Simulation summary

[DFT (r2SCAN)] diffusion of the interstitial F along the coincidence interface of tetragonal MoSi2(110) with Ti-terminated TiN(111), surface cell ratio 4:9, misorientation 0.1°, ε1 = 0.9% and ε2 = 0.6% in TiN (remark: this method missed its lab check; an idealized interface): ΔE_seg (reference: same defect in bulk MoSi2, negative = segregation favored) = -4.12 eV